r2SCAN+rVV10 run on ferroelectric orthorhombic phase of ZrO2 with 12.5% Ce on cation sites, the dopants in a cluster of adjacent sites, zero stress, Zr28Ce4O64 supercell, homogeneous polarization switching via the tetragonal phase finished: mean displacement of the anion sublattice relative to the cation sublattice = 0.524 Å, effective charge of an anion over its travel = -1.95 e
r2SCAN+rVV10 run on Al-substituted polar orthorhombic HfO2 with Al on 6.25% of cation sites and 1.56% of the O sites vacant to compensate it, (001) film, -1% biaxial strain, Hf30Al2O63 SQS cell, homogeneous polarization switching via the tetragonal phase (remark: the tetragonal structure is distorted) finished: mean displacement of the anion sublattice relative to the cation sublattice = 0.504 Å, effective charge of an anion over its travel = -1.99 e
r2SCAN+rVV10 run on wurtzite GaN doped with 33.3% In on the cation sites, film orientation (0001), biaxial strain -3%, one Ga32In16N48 SQS, switching path: uniform, via layered hexagonal finished: mean displacement of the anion sublattice relative to the cation sublattice = 1.436 Å, effective charge of an anion over its travel = -2.88 e
r2SCAN+rVV10 run on Gd-substituted polar orthorhombic ZrO2 with Gd on 6.25% of cation sites and 1.56% of the O sites vacant to compensate it, (001) film, -3% biaxial strain, Zr30Gd2O63 SQS cell, homogeneous polarization switching via the tetragonal phase finished: mean displacement of the anion sublattice relative to the cation sublattice = 0.542 Å, effective charge of an anion over its travel = -2.10 e
r2SCAN+rVV10 run on ZrO2:Ce (Pca2₁, Ce on 6.25% of cation sites), (001)-oriented film at -2% epitaxial strain, biaxial, one Zr30Ce2O64 special quasirandom structure, uniform switching in which polar layers become spacers and vice versa finished: mean displacement of the anion sublattice relative to the cation sublattice = 0.587 Å, effective charge of an anion over its travel = -2.04 e
r2SCAN+rVV10 run on Nb-doped polar orthorhombic (Pca2_1) Hf0.5Zr0.5O2 with Nb on 12.5% of the cation sites and compensating vacancies on 3.12% of the cation sites, mechanically free, single SQS configuration Zr14Hf13Nb4O64, uniform polarization flip, spacer layers turn polar and polar layers turn into spacers finished: mean displacement of the anion sublattice relative to the cation sublattice = 0.596 Å, effective charge of an anion over its travel = -1.96 e
r2SCAN+rVV10 run on HfO2 in the polar orthorhombic phase (space group Pca2_1, No. 29) with uncompensated V_O on 3.12% of O sites, stress-free Hf32O62 supercell, uniform polarization switching with interchange of the polar and nonpolar layers finished: mean displacement of the anion sublattice relative to the cation sublattice = 0.578 Å, effective charge of an anion over its travel = -2.01 e
r2SCAN+rVV10 run on polar orthorhombic (Pca21) ZrO2 with Ga on 6.25% of the cation sites and Nb on 6.25% of the cation sites, stress-free, one quasi-random Zr28Ga2Nb2O64 cell, uniform polarization reversal with oxygen crossing the cation planes, through Pbcm finished: mean displacement of the anion sublattice relative to the cation sublattice = 0.754 Å, effective charge of an anion over its travel = -2.02 e
r2SCAN+rVV10 run on polar orthorhombic (Pca21) HfO2 with Ti on 6.25% of the cation sites, (001) film at -1% biaxial strain, one quasi-random Hf30Ti2O64 cell, uniform polarization reversal through the tetragonal structure finished: mean displacement of the anion sublattice relative to the cation sublattice = 0.588 Å, effective charge of an anion over its travel = -1.99 e
r2SCAN+rVV10 run on polar orthorhombic (Pca21) Hf0.5Zr0.5O2 with Si on 3.12% of the cation sites, stress-free, one quasi-random Zr16Hf15SiO64 cell, uniform polarization reversal through the tetragonal structure finished: mean displacement of the anion sublattice relative to the cation sublattice = 0.534 Å, effective charge of an anion over its travel = -1.95 e
r2SCAN+rVV10 run on Sr-substituted polar orthorhombic ZrO2 with Sr on 3.12% of cation sites and 1.56% of the O sites vacant to compensate it, (001) film, +3% biaxial strain, Zr31SrO63 SQS cell, homogeneous polarization switching via Pbcm with O crossing the cation planes finished: mean displacement of the anion sublattice relative to the cation sublattice = 0.772 Å, effective charge of an anion over its travel = -2.09 e
r2SCAN+rVV10 run on ZrO2:(Sc,Ta) in the polar Pca2₁ phase, on 3.12% and 3.12% of cation sites respectively, mechanically free, single SQS configuration Zr30ScTaO64, uniform polarization flip, spacer layers turn polar and polar layers turn into spacers finished: mean displacement of the anion sublattice relative to the cation sublattice = 0.573 Å, effective charge of an anion over its travel = -1.97 e
r2SCAN+rVV10 run on Al-substituted polar orthorhombic Hf0.5Zr0.5O2 with Al on 6.25% of cation sites and 1.56% of the O sites vacant to compensate it, (111) film, +1% biaxial strain, Hf15Zr15Al2O63 SQS cell, homogeneous polarization switching via Pbcm with O crossing the cation planes finished: mean displacement of the anion sublattice relative to the cation sublattice = 0.784 Å, effective charge of an anion over its travel = -2.02 e
r2SCAN+rVV10 run on Ga-substituted polar orthorhombic Hf0.5Zr0.5O2 with Ga on 6.25% of cation sites and 1.56% of the O sites vacant to compensate it, (001)-oriented film at +1% epitaxial strain, biaxial, one Hf15Zr15Ga2O63 special quasirandom structure, uniform switching in which polar layers become spacers and vice versa finished: mean displacement of the anion sublattice relative to the cation sublattice = 0.465 Å, effective charge of an anion over its travel = -1.92 e
r2SCAN+rVV10 run on ZrO2:C (Pca2₁, C on 6.25% of cation sites), zero stress, single Zr30C2O64 SQS, homogeneous polarization switching via Pbcm, O ions crossing the cation planes finished: mean displacement of the anion sublattice relative to the cation sublattice = 0.750 Å, effective charge of an anion over its travel = -2.01 e
r2SCAN+rVV10 run on Hf0.5Zr0.5O2:Ti (Pca2₁, Ti on 18.8% of cation sites), zero stress, single Hf13Zr13Ti6O64 SQS, homogeneous polarization switching via Pbcm, O ions crossing the cation planes finished: mean displacement of the anion sublattice relative to the cation sublattice = 0.720 Å, effective charge of an anion over its travel = -2.03 e
r2SCAN+rVV10 run on charge-compensated La/Ce co-doped polar orthorhombic HfO2 (Pca2_1) with La on 6.25% and Ce on 3.12% of cation sites and vacancies on 1.56% of O sites, zero external stress, single Hf29La2CeO63 SQS cell, concerted ferroelectric switching via tetragonal geometry (remark: the tetragonal structure is distorted) finished: mean displacement of the anion sublattice relative to the cation sublattice = 0.516 Å, effective charge of an anion over its travel = -1.94 e
r2SCAN+rVV10 run on ZrO2:Ce (Pca2₁, Ce on 3.12% of cation sites), zero stress, single Zr31CeO64 SQS, homogeneous polarization switching via Pbcm, O ions crossing the cation planes finished: mean displacement of the anion sublattice relative to the cation sublattice = 0.707 Å, effective charge of an anion over its travel = -2.03 e
r2SCAN+rVV10 run on wurtzite Ga0.75Sc0.25N doped with 4.17% Lu on the cation sites, unstressed, one Ga34Sc12Lu2N48 SQS, uniform polarity inversion across the flat-layer hexagonal state finished: mean displacement of the anion sublattice relative to the cation sublattice = 1.197 Å, effective charge of an anion over its travel = -3.00 e
r2SCAN+rVV10 run on Mg-substituted polar orthorhombic Hf0.5Zr0.5O2 with Mg on 3.12% of cation sites and 1.56% of the O sites vacant to compensate it, (111)-oriented film at +3% epitaxial strain, biaxial, one Zr16Hf15MgO63 special quasirandom structure, uniform switching in which polar layers become spacers and vice versa finished: mean displacement of the anion sublattice relative to the cation sublattice = 0.457 Å, effective charge of an anion over its travel = -1.95 e
r2SCAN+rVV10 run on Ce-doped Pca21 HfO2, 12.5% of cation sites, with (010)-layered dopants occupying adjacent cation planes in sequence, stress-free Hf28Ce4O64 supercell, uniform polarization switching with interchange of the polar and nonpolar layers finished: mean displacement of the anion sublattice relative to the cation sublattice = 0.531 Å, effective charge of an anion over its travel = -1.93 e
r2SCAN+rVV10 run on polar orthorhombic (Pca21) HfO2 with Sr on 3.12% of the cation sites and compensating vacancies on 1.56% of the O sites, (111) film at -2% biaxial strain, one quasi-random Hf31SrO63 cell, uniform polarization reversal with oxygen crossing the cation planes, through Pbcm finished: mean displacement of the anion sublattice relative to the cation sublattice = 0.647 Å, effective charge of an anion over its travel = -2.04 e
r2SCAN+rVV10 run on Hf0.25Zr0.75O2:Ce (Pca2₁, Ce on 3.12% of cation sites), zero external stress, single Zr24Hf7CeO64 SQS cell, concerted ferroelectric switching via tetragonal geometry finished: mean displacement of the anion sublattice relative to the cation sublattice = 0.568 Å, effective charge of an anion over its travel = -1.96 e
r2SCAN+rVV10 run on Hf0.5Zr0.5O2:(Sc,Ta) in the polar Pca2₁ phase, on 3.12% and 3.12% of cation sites respectively, mechanically free, single SQS configuration Hf15Zr15ScTaO64, uniform polarization flip, spacer layers turn polar and polar layers turn into spacers finished: mean displacement of the anion sublattice relative to the cation sublattice = 0.571 Å, effective charge of an anion over its travel = -1.96 e